Rb4Ba2SnP4 [Cc, no. 9] by r2SCAN+rVV10 -> shortest Sn–P distance 2.53 Å, shortest Ba–P distance 3.21 Å, shortest Rb–P distance 3.30 Å
YScSn2 [Pmc21, no. 26] by r2SCAN meta-GGA -> first-neighbor distance r(Sn–Sn) 2.94 Å, shortest Sc–Sn distance 3.00 Å, shortest Y–Sn distance 3.01 Å
MnFe2SnC [C2/m, no. 12] by r2SCAN meta-GGA -> shortest Fe–C distance 1.98 Å, shortest Mn–C distance 2.02 Å, shortest Fe–Sn distance 2.77 Å
Rb3SrIn3I8 [R-3m, no. 166] by r2SCAN+rVV10 -> shortest Sr–I distance 3.29 Å, shortest In–I distance 3.48 Å, shortest Rb–I distance 3.61 Å
Cs2NpO2(SO4)2 [P21/c, no. 14] by r2SCAN meta-GGA -> shortest S–O distance 1.45 Å, shortest Np–O distance 1.76 Å, shortest Cs–O distance 3.07 Å
Cs4BaPu3O12 [R-3, no. 148] by r2SCAN+U -> shortest Pu–O distance 1.90 Å, shortest Ba–O distance 2.61 Å, shortest Cs–O distance 3.18 Å
CsNa2CeBr8 [P2/m, no. 10] by r2SCAN+rVV10 -> shortest Ce–Br distance 2.78 Å, shortest Na–Br distance 2.90 Å, first-neighbor distance r(Br–Br) 3.02 Å, shortest Cs–Br distance 3.53 Å
BaRhZn3 [C2/m, no. 12] by r2SCAN meta-GGA -> shortest Rh–Zn distance 2.46 Å, first-neighbor distance r(Zn–Zn) 2.54 Å, shortest Ba–Zn distance 3.19 Å
ordered CaGa0.5Al0.5 [Cmcm, no. 63] by r2SCAN meta-GGA -> shortest Ga–Al distance 2.68 Å, shortest Ca–Ga distance 3.15 Å
La5In2Bi2 [Cmce] by r2SCAN+rVV10 -> first-neighbor distance r(In–In) 2.98 Å, shortest La–Bi distance 3.36 Å
YCo2Al2 [I4/mmm, no. 139] by r2SCAN meta-GGA -> first-neighbor distance r(Co–Co) 2.17 Å, shortest Co–Al distance 2.45 Å, shortest Y–Co distance 3.05 Å
Rb2CdP2S6 [P21/c, no. 14] by r2SCAN+rVV10 -> shortest P–S distance 2.02 Å, shortest Cd–S distance 2.70 Å, shortest Rb–S distance 3.35 Å
Ca2NF [R-3m] by r2SCAN meta-GGA -> shortest Ca–N distance 2.38 Å, shortest Ca–F distance 2.59 Å
ZnMn3(P2O7)2 [P21/c, no. 14] by r2SCAN+U -> shortest P–O distance 1.50 Å, shortest Zn–O distance 2.08 Å, shortest Mn–O distance 2.10 Å
Rh2PtZn [C2/m, no. 12] by r2SCAN meta-GGA -> shortest Rh–Zn distance 2.67 Å, shortest Rh–Pt distance 2.69 Å
Sr2PtO3 [Immm, no. 71] by r2SCAN meta-GGA -> shortest Pt–O distance 2.00 Å, shortest Sr–O distance 2.45 Å
Ce2Ta2O7Cl2 [C2/m, no. 12] by r2SCAN+U -> shortest Ta–O distance 1.91 Å, shortest Ce–O distance 2.42 Å, shortest Ce–Cl distance 2.89 Å
Ag3PtRh3O8 [C2/m, no. 12] by r2SCAN meta-GGA -> shortest Pt–O distance 2.03 Å, shortest Rh–O distance 2.04 Å, shortest Ag–O distance 2.09 Å
Y8Mg2In [C2/m] by r2SCAN meta-GGA -> shortest Y–Mg distance 3.20 Å, shortest Y–In distance 3.24 Å
LaYNiPd [Amm2] by r2SCAN meta-GGA -> shortest Ni–Pd distance 2.82 Å, shortest La–Ni distance 2.84 Å, shortest Y–Pd distance 2.91 Å
PdS6Br2 [P-1] by r2SCAN+rVV10 -> first-neighbor distance r(S–S) 2.05 Å, shortest Pd–S distance 2.30 Å, shortest Pd–Br distance 2.46 Å
NiInPaS3 [Cmcm] by r2SCAN meta-GGA -> shortest Ni–S distance 2.25 Å, shortest Pa–S distance 2.65 Å, shortest In–S distance 3.21 Å
Zr6C5 [C2/c, no. 15] by r2SCAN meta-GGA -> shortest Zr–C distance 2.25 Å
Pm2Hf2O7 [Fd-3m, no. 227] by r2SCAN meta-GGA -> shortest Hf–O distance 2.08 Å, shortest Pm–O distance 2.30 Å
Tl3ZrF7 [R3m] by r2SCAN meta-GGA -> shortest Zr–F distance 2.05 Å, shortest Tl–F distance 2.70 Å
KAlBr6 [P1] by r2SCAN+rVV10 -> shortest Al–Br distance 2.29 Å, first-neighbor distance r(Br–Br) 2.39 Å, shortest K–Br distance 3.27 Å
PaI4Cl [I4/m, no. 87] by r2SCAN+rVV10 -> shortest Pa–Cl distance 2.70 Å, shortest Pa–I distance 2.89 Å
Mn2Rh3Ge [Cmmm, no. 65] by r2SCAN meta-GGA -> shortest Rh–Ge distance 2.53 Å, shortest Mn–Rh distance 2.61 Å
CuInNpSe3 [Cmcm] by r2SCAN+rVV10 -> shortest Cu–Se distance 2.42 Å, shortest Np–Se distance 2.82 Å, shortest In–Se distance 3.27 Å
MnPd3 [P63/mmc, no. 194] by r2SCAN meta-GGA -> shortest Mn–Pd distance 2.75 Å
EuMgNiH4 [P213, no. 198] by r2SCAN meta-GGA -> shortest Ni–H distance 1.58 Å, shortest Mg–H distance 2.12 Å, shortest Eu–H distance 2.46 Å
Tb4Co2C3 [P2/m] by r2SCAN meta-GGA -> shortest Co–C distance 1.81 Å, shortest Tb–C distance 2.39 Å